TASK gives substitutional B on the Si site with added H near the HfO2/Si(001) interface (depth 0.0 Å into a-HfO2 above interface 1, the upper Si(001) face) (remark: one site in one model; shallow levels aren't counted; the passivant doesn't stay bonded at the defect; includes a wider rearrangement of the stack) a stable charge with the Fermi level at the VBM of Si of 2 e and a stable charge with the Fermi level at the CBM of Si of 0.00 e.
HSE06 predicts that N substituting for Si near the interface between Si2N2O and Si(001) (at a depth of 3.9 Å in the Si from interface 1) (remark: one site in one model; shallow levels aren't counted) has a stable charge with the Fermi level at the VBM of Si of 0.00 e and a stable charge with the Fermi level at the CBM of Si of -1 e.
TASK predicts that a silicon vacancy near the interface between SiO2 and Si(001) in model 3 (7.6 Å into the Si from interface 1, at a site bonded to 4 Si) (remark: one site in one model; shallow levels aren't counted) has a stable charge with the Fermi level at the VBM of Si of 0.00 e and a stable charge with the Fermi level at the CBM of Si of -2 e.
TASK predicts that interstitial H near the interface of HfO2/SiO2 on Si(001) (model 2) (0.6 Å into the Si from interface 4, the lower (001) face of Si against SiO2, bonded to 1 O at charge +1, bonded to 1 Hf + 1 Si at charge -1) (remark: one site in one model; shallow levels aren't counted; its depth differs with its charge) has a stable charge with the Fermi level at the VBM of Si of 1 e and a stable charge with the Fermi level at the CBM of Si of -1 e.
TASK gives near-interface V_O in a Hf0.5Zr0.5O2/SiO2/Si(001) heterostructure (2.6 Å into amorphous SiO2 from interface 4, the lower (001) face of Si against SiO2, site bonded to 2 Si) (remark: one site in one model; shallow levels aren't counted; includes a wider rearrangement of the stack) a stable charge with the Fermi level at the VBM of Si of 2 e and a stable charge with the Fermi level at the CBM of Si of 0.00 e.
HISS predicts that interstitial H near the interface of ZrO2/SiO2 on Si(001) (2.7 Å into the amorphous SiO2 from interface 3, the second interface of SiO2 with ZrO2, bonded to 1 O at charge +1, bonded to 1 Si at charge -1) (remark: one site in one model; shallow levels aren't counted) has a stable charge with the Fermi level at the VBM of Si of 1 e and a stable charge with the Fermi level at the CBM of Si of -1 e.